DFT results

[GW (G0W0@PBE)] cubic SrF2 in Fm-3m, at 12 GPa: calculated bandgap = 10.86 eV